DFT (r2SCAN) gives Sr2RuH6 in Fm-3m a G of 35 GPa and a Young's modulus E of 85 GPa.

DFT (r2SCAN) predicts that the manganese iridium boride MnIr2B2 in P-3m1 has a G of 85 GPa and a Young's modulus E of 225 GPa.